Calculated properties

1. AuCu₄Lu (F4̄3m, no. 216): MACE-MPA-0 (machine-learned potential) energy of formation -0.34 eV per atom
2. monoclinic HfO₂, -3.6% [100] uniaxial strain, lateral dimensions fixed: PET-MAD-S 1.6 (machine-learned potential) energy relative to the unstrained cell 15.90 meV/atom, uniaxial stress, positive in tension -12.00 GPa
3. SnZrY (P4/nmm, no. 129): OFR2 volume 25.6 Å³ per atom
4. Ta₄CN (P3̄m1, no. 164): DFT-HSE06 density of states within about 0.2 eV of the Fermi level 0.295 states/eV per atom, shear modulus (Hill average) 145.2 GPa, Young's modulus (Hill average) 372.9 GPa, elastic constant C11 490.1 GPa, elastic constant C12 166.1 GPa, elastic constant C13 193.3 GPa